Simulation summary

Q: What does PW91 give for NbRuB [P-62m] (+3% uniaxial strain along [11-20], other dimensions held)?
A: The density of states within about 0.2 eV of the Fermi level is 0.679 states/eV per atom.

Task: estimate the Stillinger-Weber (force field) result for ordered Cd0.5Zn0.5S [P-4m2].
Answer: volume 22.2 Å³/atom

Q: What does optB88-vdW give for Hf2ZrSi3N8 [P1] (+2% biaxial strain in the (010) plane)?
A: The hole mass (harmonic mean over directions) is 1.361 m_e.

Task: estimate the GGA-PBEsol result for Zn4Te2SSe [C2] (Amm2 order).
Answer: volume 24.1 Å³/atom

Task: estimate the SevenNet-0 (machine-learned potential) result for Nb3CoPd2Ge3 [Amm2].
Answer: volume 15.6 Å³/atom

Task: estimate the r2SCAN meta-GGA result for CrFeNiZn [P4mm] (remark: doubtful: it includes the strain energy of another functional's geometry).
Answer: formation energy 0.14 eV/atom

Task: estimate the r2SCAN meta-GGA result for Mn2CoF9 [P-3m1].
Answer: largest spin moment on one atom 3.800 μB

Task: estimate the r2SCAN+rVV10 result for H2NiO2 [C2/m].
Answer: magnetic moment 0.00 μB/atom

Q: What does GGA-PBE give for ordered Hf0.6Zr0.4N [C2/m]?
A: The formation energy is -1.76 eV/atom.

Task: estimate the PBE+U result for Sr5V3Fe2O15 [P-3m1].
Answer: magnetic moment 0.36 μB/atom

Task: estimate the GGA-PBE result for Na2TaBiO6 [P4/mmm] (-1% uniaxial strain along [100]).
Answer: calculated band gap 0.00 eV

Task: estimate the WC result for Si2COS [Cc] (-0.8% uniaxial strain along [010]).
Answer: electron effective mass 0.61 m_e